Simulation summary

Calculations on CoMnN2 [R3m] with DFT (r2SCAN) yield a maximum atomic magnetic moment μ_max of 2.06 μ_B, a magnetization of 0.00 T and a magnitude of the spin polarization at the Fermi level of 65 %.
With DFT (r2SCAN), we obtain for CoTiO3 [R-3] a net magnetic moment μ of 0.00 μ_B/atom.